vdW-DF3-opt2 predicts that the (110) KAlTi2O6 surface (space group C2/c) (13.5 Å thick layer) has an ionization energy of 6.09 eV.
SCAN+rVV10 gives the (010) CdHg2Zn2Se5 surface (space group Imm2) (8.3 Å thick layer) an ionization energy of 5.61 eV.